freestanding HfO2 membrane with (100) faces and 6 cation layers, derived from the polar oIII polymorph (Pca2_1), polar axis along c, 1 O per surface replaced by 2 F each, per 25 Å² cell by r2SCAN+rVV10 (remark: not checked against measurements) -> layer-averaged cation Bader charge (cation layer 1 from the surface, mean of top and bottom) 2.67 e, layer-averaged cation Bader charge (cation layer 2 from the surface, mean of top and bottom) 2.66 e, layer-averaged cation Bader charge (cation layer 3 from the surface, mean of top and bottom) 2.66 e
freestanding ZrO2 membrane with (001) faces and 6 cation layers, derived from the polar oIII polymorph (Pca2_1), polar direction [001], 1×2 periodicity, adsorbed F⁻ (positive face) and F substituting for lattice O (negative face), each at 3 per 53 Å² cell by r2SCAN+rVV10 (remark: not checked against measurements) -> average cation Bader charge in cation layer 1 (counted from the positive polar surface) 2.67 e, average cation Bader charge in cation layer 2 (counted from the positive polar surface) 2.68 e, average cation Bader charge in cation layer 3 (counted from the positive polar surface) 2.68 e, average cation Bader charge in cation layer 4 (counted from the positive polar surface) 2.67 e, average cation Bader charge in cation layer 5 (counted from the positive polar surface) 2.68 e, average cation Bader charge in cation layer 6 (counted from the positive polar surface) 2.67 e
a free-standing (010) film of 6 cation layers cut from polar orthorhombic (Pca21) Hf0.5Zr0.5O2, polar axis c, Hf and Zr in alternate planes, with 1 × (O replaced by 2 F) on each face per 27 Å² cell by r2SCAN+rVV10 (remark: not checked against measurements) -> layer-averaged cation Bader charge (cation layer 1 from the surface, mean of top and bottom) 2.67 e, layer-averaged cation Bader charge (cation layer 2 from the surface, mean of top and bottom) 2.66 e, layer-averaged cation Bader charge (cation layer 3 from the surface, mean of top and bottom) 2.67 e